Calculated properties

r²SCAN gives Ca2Pd3Ge2 (Pmma) a mean Bader charge (Ca) of 1.42 e, a mean Bader charge (Pd) of -0.67 e and a mean Bader charge (Ge) of -0.41 e.
r²SCAN gives Ag6NbF12 (R-3) a log moment slope with log volume of 0.00 and a hydrostatic bulk modulus of 44.5 GPa.
r²SCAN gives YRu3B2 (P6/mmm) a bulk modulus of 236 GPa.
r²SCAN predicts that triclinic BaCuS2O8 (P-1, #2) has an electron density of states mass of 22 m_e, an effective density of conduction states at 300 K of 2.6e+21 per cm³, a distance to the next conduction band of its spin of 4.25 eV, a hole mass of 12 m_e, a hole density of states mass of 11 m_e and an effective density of valence states at 300 K of 8.7e+20 per cm³.
r2SCAN+rVV10 gives monoclinic C6H14O6 (P21, #4) an electron density of states mass of 3.3 m_e, an effective density of conduction states at 300 K of 1.5e+20 per cm³, a distance to the next conduction band of 0.00 eV, a hole mass of 4.5 m_e, a hole density of states mass of 5.7 m_e and an effective density of valence states at 300 K of 3.4e+20 per cm³.
r²SCAN predicts that tetragonal ZnMgBa2 (P4/mmm, #123) has an energy of formation of -0.1 eV/atom.
r2SCAN+rVV10 gives orthorhombic Cs4H2BrF (Imma, #74) a mean electron mass of 0.86 m_e.
r²SCAN gives rhombohedral Rh9Cr2W (R3m, #160) a field gradient Vzz (W) of -5.19 ×10²¹ V/m² and a field gradient's asymmetry (W) of 0.00.
r²SCAN gives rhombohedral WY6O12 (R-3, #148) an elastic constant (C11) of 248 GPa, an elastic constant (C12) of 122 GPa, an elastic constant (C13) of 97.6 GPa, an elastic constant (C33) of 274 GPa, an elastic constant (C44) of 79.6 GPa and an elastic constant (C14) of -6.8 GPa.
r²SCAN predicts that rhombohedral InMg3Ba2 (R-3m, #166) has a mean Bader charge (Ba) of 0.97 e, a mean Bader charge (Mg) of -0.01 e and a mean Bader charge (In) of -1.93 e.
r²SCAN gives monoclinic Ag2LaTeO6 (P21/c, #14) a site moments (Ag) of 0.22 μB.
r²SCAN gives tetragonal CuPt4Ca2Sb3 (P-4m2, #115) a reflectance (450 nm) of 45 %, a reflectance (550 nm) of 45 %, a reflectance (633 nm) of 51 % and a reflectance (650 nm) of 51 %.